First-principles data

| formula | symmetry | system | method | E<sub>f</sub> (unrelaxed) [eV] | ΔM<sub>tot</sub> [μ_B] |
|---|---|---|---|---|---|
| CaGa<sub>2</sub>S<sub>4</sub> | Cccm | neutral V<sub>Ga</sub>, Ga-rich conditions | r2SCAN | 5.72 | 1 |
| Ta2Cr2C3 | C2/m | neutral C vacancy, site 4i at 0.24 0 0.75, C-rich | r2SCAN | 1.95 | 0.2 |
| monoclinic AlNbO<sub>4</sub> | - | neutral V<sub>Nb</sub>, Nb-rich conditions | r2SCAN | 18.79 | 1 |
| LaPd2Ga2 | P4/nmm | neutral Pd vacancy, site 2a at 0.75 0.25 0, Pd-rich | r2SCAN | 1.68 | 0.0 |